* α-Al<sub>2</sub>O<sub>3</sub> (space group R-3c, #167), carbon replacing aluminum neighboring carbon replacing aluminum, in its lowest form at each charge: HSEsol (remark: not checked against measurements) lowest principal value of the elastic dipole (positive if it expands the crystal) (charge +2, Fermi level at the valence band top) -13.3 eV, middle principal value of the elastic dipole (positive if it expands the crystal) (charge +2, Fermi level at the valence band top) -6.2 eV, highest principal value of the elastic dipole (positive if it expands the crystal) (charge +2, Fermi level at the valence band top) 28.0 eV
* Al3Sc (space group Pm-3m), In on Sc's site: DFT-r2SCAN (remark: not checked against measurements) formation energy relative to that of In's most stable site (extreme Al-rich limit, where a native defect costs no energy) 0.68 eV, formation energy relative to that of In's most stable site (extreme Sc-rich limit, where a native defect costs no energy) 4.14 eV, formation energy relative to that of In's most stable site (chemical potentials midway between their two extremes) 2.41 eV
* InP (space group F-43m, #216): DFT-r2SCAN lattice constant a 5.906 Å [experiment: a = 5.868 Å (zincblende, 77 K)]
* VN (space group P-6m2, #187), diffusion of interstitial ruthenium: PBEsol on r2SCAN geometries (remark: not checked against measurements) energy of the true interstitial above the lowest form, where it takes a host atom's site 0.81 eV
* monoclinic Ga<sub>2</sub>O<sub>3</sub>, nickel replacing gallium, on the Ga site with 6 O neighbours at a mean 2.00 Å, net spin 1 μB at charge 0 and 2 μB at charge -1: DFT-HSE06 (remark: a lower electronic state was found; the host also self-traps holes; such energies were too low in their lab check) vertical emission energy if radiative (hole capture at charge -1) 0.67 eV, vertical photoionization energy (hole release from charge 0) 2.97 eV
* CuAl2 (space group I4/mcm), Si on Cu's site: PBEsol + defect scattering theory (remark: not checked against measurements) residual resistivity in the dilute limit (averaged over directions) 2.79 μΩ cm per at.%
* Si-N bond-breaking step for H-rich SiN_x:H or polysilazane (cluster model SiH(NH<sub>2</sub>)<sub>2</sub>-NHSiH<sub>3</sub>) reacting with HF in water, 3 further explicit waters, etchant at 1 mol/L, associative path: ωB97M-V/C-PCM//B3LYP-D4 (remark: this method missed its lab check) Gibbs energy of the reactant complex relative to the separated reactants (25 °C) 17.7 kJ/mol, Gibbs energy of the first transition state relative to the separated reactants (Si-F forms, 25 °C) 22.0 kJ/mol, Gibbs energy of the first intermediate relative to the separated reactants (adduct, 25 °C) -46.0 kJ/mol, Gibbs energy of the second intermediate relative to the separated reactants (adduct, 25 °C) 4.3 kJ/mol, Gibbs energy of the third transition state relative to the separated reactants (Si-O forms and H transfer, 25 °C) 22.1 kJ/mol, Gibbs energy of the third intermediate relative to the separated reactants (adduct, 25 °C) -53.9 kJ/mol
* Mo(110) (clean surface), Hf atom (bonded to 4 N, and to Mo of the surface) of intact adsorbed Hf(NMe2)4, coverage 0.89 per nm²: r2SCAN+rVV10 shortest bond length Hf-N 2.07 Å, longest bond length Hf-N 2.18 Å, bond length Hf-Mo (to the surface) 2.95 Å, height above the adsorbate-free surface's top heavy atom 2.7 Å
* amorphous SiO<sub>2</sub> with 4.1×10¹⁴ OH/cm², trimethylaluminium adsorbed on a full inhibitor layer of bis(dimethylamino)dimethylsilane (bound by SiMe2(NMe2)2 + H* → SiC4H12N* + C2H7N; 2.1 per nm²), less one molecule per cell,, 1.45 nm² cell: ωB97M-V//r2SCAN+rVV10 (remark: not checked against measurements; one patch of a glass that a learned potential made; the reference layer relaxed to a lower form; the slab has a lower form) molecular adsorption energy (negative if bound) -1.17 eV
* gaseous C3F8, name: octafluoropropane: B2GP-PLYP-D3(BJ)//ωB97X-D3(BJ) vertical ionization energy 13.52 eV, adiabatic ionization energy 12.30 eV
* surface reaction RhCl(PF3)2* + Zn* ⟶ Rh(PF3)2* + ZnCl* on the Rh(111) slab: r2SCAN+rVV10//rev-vdW-DF2 (remark: this method puts whole depositions too far uphill; the slab's lower magnetic state isn't used) reaction energy (each species adsorbed separately) 0.25 eV
* disordered RuO<sub>2</sub>/Ru(0001) with 3.8 OH nm⁻², a stand-in for ruthenium's native oxide, reaction O-H* + MoF6 → O-MoF5* + HF, 1.57 nm² cell, gas at 10 Pa: transition-state theory on rev-vdW-DF2//r2SCAN+rVV10 (remark: this method missed its lab check on sticking probabilities; a higher saddle may lie on the way; a structure isn't fully relaxed; its electronic state is in doubt; one patch of a glass that a learned potential made; the reference surface relaxed to a lower form) Arrhenius activation energy of the reaction from the adsorbed state (250 °C) 0.30 eV, log10 of the rate constant of the reaction from the adsorbed state in s⁻¹ (250 °C) 10.0, log10 of the reverse rate constant in s⁻¹ (250 °C) 8.3, log10 of the reaction probability per collision (250 °C) 0.0
* 2H-WSe<sub>2</sub>:P (P63/mmc, 6.25% Se-site substitution, [P] = 2.0×10²¹ cm⁻³), bulk layered crystal, periodic array of neutral dopants, at the undoped r2SCAN+rVV10 lattice, no spin-orbit coupling: r2SCAN on r2SCAN+rVV10 geometries (remark: the same calculation in HSE06 missed its lab check; the sampled k-points may miss some valleys) optical effective mass (undoped host with as many holes in jellium) 0.911 m_e, unscreened plasma energy (undoped host with as many holes in jellium) 1.75 eV
* hydroxylated monoclinic HfO2(-111), with 2.3 terminal OH and 2.3 bridging OH per nm², Hf atom (bonded to 4 N, and to 2 O of the surface) of intact adsorbed Hf(NMe2)4, coverage 0.76 per nm²: r2SCAN ΔSCF on r2SCAN+rVV10 geometries (remark: not checked against measurements; at best metastable, as a reacted form is lower; less sure for a transition metal in a compound) core-level Hf 4f7/2 binding-energy shift (relative to Hf bonded to 4 N in gaseous Hf(NMe2)4) 0.75 eV, initial-state part of the Hf 4f7/2 shift (relative to Hf bonded to 4 N in gaseous Hf(NMe2)4) 1.78 eV, final-state (screening) part of the Hf 4f7/2 shift (relative to Hf bonded to 4 N in gaseous Hf(NMe2)4) -1.03 eV
* Si(100)-(2×1), with one H on each dimer atom, then modified (H replaced by Br: 1.7 per nm²), recoil ejection of Br from the surface, kick along the outward normal to the Br atom, which has 1 Br-Si bond to the surface and is outermost, 1.18 nm² cell at 0 K: DFT-r2SCAN (remark: this method missed its lab check on differences between elements' cohesive energies) frozen-atom removal energy (to take neutral Br far away with every atom frozen) 3.66 eV
* the gas-phase reaction Fe(C6H6)(chd) → Fe(C6H6) + chd, chd: 1,3-cyclohexadiene: a collision-limit estimate on ωB97M-V//PBE0-D3(BJ) (remark: not checked against measurements; the functionals disagree widely; spin-contaminated) log10 of an upper bound on the high-pressure rate constant in s⁻¹ (200 °C) -2.8, log10 of an upper bound on the high-pressure rate constant in s⁻¹ (300 °C) 1.2, log10 of an upper bound on the high-pressure rate constant in s⁻¹ (400 °C) 4.0